TPSS gives HfNbCS (P-3m1) (remark: doubtful: it includes the strain energy of another functional's geometry) a total energy with respect to the P-6m2-ordered phase of 3.472 meV per atom.